DFT results

Q: What does r2SCAN give for hexagonal GeC [No. 187]?
A: The min. optical phonon freq. at Γ (imag. as negative) is 100.8 cm⁻¹.

Task: estimate the r2SCAN result for triclinic In3AuCu2Ni3Pd3 [No. 2].
Answer: mass per unit volume 11.01 g/cm³, average distance from each atom to its closest neighbor 2.663 Å, unit-cell parameter a 5.417 Å, lattice parameter b 5.464 Å, lattice parameter c 6.724 Å and average nearest-neighbor distance around Au (CN = 12) 2.772 Å

Q: What does HSE06 give for orthorhombic HgLuOS [No. 67]?
A: The D(E) averaged from about 0.2 eV below to about 0.2 eV above E_F is 0.556 states/eV per atom.

Task: estimate the HSEsol result for tetragonal CrP [No. 109] (at the lattice parameters of VP).
Answer: computed bandgap energy 0.00 eV

Task: estimate the B3LYP+SOC result for K3ScNb2O8 [P-3m1].
Answer: computed bandgap energy 5.85 eV

Task: estimate the r2SCAN result for rhombohedral HgNa2Rb2P2 [No. 166].
Answer: computed E_g (direct) 1.177 eV

Q: What does HSE06 give for tetragonal CoRuBaAs2 [No. 119] (remark: without LO-TO splitting)?
A: The highest optical phonon frequency at Γ is 316 cm⁻¹.

Task: estimate the HSE06 result for orthorhombic ZrLiNO [No. 59].
Answer: computed E_g (direct) 2.872 eV